At the optB88-vdW//rev-vdW-DF2 level, the surface reaction Al(N(CH3)2)2(ads) + RuF5(ads) → Al(N(CH3)2)2F(ads) + RuF4(ads) on Al/Ru-terminated RuAl(110) (remark: the same calculation in rev-vdW-DF2 missed its lab check; a lower path, on which other bonds change too, may exist) shows an activation energy Ea (reference: reactants adsorbed separately) of 0.28 eV.

According to r2SCAN+rVV10//rev-vdW-DF2, the reaction Ni(tmeda)Cl2* + Al(N(CH3)2)2* → Ni(tmeda)Cl* + Al(N(CH3)2)2Cl* on Al-terminated Ni2Al3(10-11) (tmeda: tetramethylethylenediamine) (remark: the same calculation in rev-vdW-DF2 missed its lab check) has an activation energy Ea (reference: reactants adsorbed separately) of 0.66 eV.

At the optB88-vdW//rev-vdW-DF2 level, the reaction H2O* + Cl* → HCl* + OH* on Ir(111) precovered with 7.8 Cl per nm² (1.03 nm² cell) (remark: the same calculation in rev-vdW-DF2 missed its lab check on clean surfaces' barriers; the layer rearranges into a higher form than its reference, and a lower one may exist; the barrier may be too high, as the path starts above the reactants' lowest state; the search may have missed a lower arrangement of the layer) shows an activation energy Ea (reference: reactants adsorbed separately) of 1.28 eV and an ETS − E(separately adsorbed products) of 0.13 eV.

At the optB88-vdW//rev-vdW-DF2 level, the reaction TiCpCl3* + H* → TiCl3* + CpH* on Si/Ti-terminated C54-TiSi2(131) (axes a < b < c) (remark: the same calculation in rev-vdW-DF2 missed its lab check; the saddle is only one stage's, and another may be higher; DFT didn't follow the whole path) shows an activation energy Ea (reference: reactants adsorbed separately) of 1.66 eV.

At the r2SCAN+rVV10//rev-vdW-DF2 level, the reaction Rh(MeCp)* + H* → Rh* + MeCpH* on Rh(100) (MeCpH: 1-methylcyclopentadiene) (remark: the same calculation in rev-vdW-DF2 missed its lab check; a ligand is bound by another atom than usual; an adsorbate's ring lies on the surface, and has nearly left its metal; the saddle is only one stage's, and another may be higher; the barrier may be far too high, as the path may not begin at the reactant's lowest pose; DFT didn't follow the whole path) shows an activation energy Ea (reference: reactants adsorbed separately) of 1.56 eV.

At the optB88-vdW//rev-vdW-DF2 level, the elementary step ZrCl2(ads) + H(ads) → ZrCl(ads) + HCl(ads) on D023-ZrAl3(110) (Al termination) (remark: the same calculation in rev-vdW-DF2 missed its lab check; a lower minimum lies just before the saddle) shows an activation energy Ea (reference: reactants adsorbed separately) of 1.99 eV.

At the r2SCAN+rVV10//rev-vdW-DF2 level, the reaction Mo(CH2CHCH2)Cp(CO)2* + O* → Mo(CH2CCH2)Cp(CO)2* + OH* on Mo(321) precovered with 10.8 O per nm² (A = 1.67 nm²) (remark: the same calculation in rev-vdW-DF2 missed its lab check on clean surfaces' barriers; an adsorbed state may be short-lived; it may split as it lands; the barrier may be far too high, as the path may not begin at the reactant's lowest pose) shows an activation energy Ea (reference: reactants adsorbed separately) of 2.63 eV.

According to RPBE//rev-vdW-DF2, MoBr4* + SiI3* → MoBr3* + SiBrI3* over the Si-terminated (10-11) surface of the hexagonal polymorph of MoSi2 (remark: the surface itself rearranges; an adsorbate has partly split; close to its periodic image, so may depend on the cell's size; the path's real top is probably higher; only an estimate, as no saddle converged; further bonds break past the saddle) has an activation energy Ea (reference: reactants adsorbed separately) of 0.80 eV.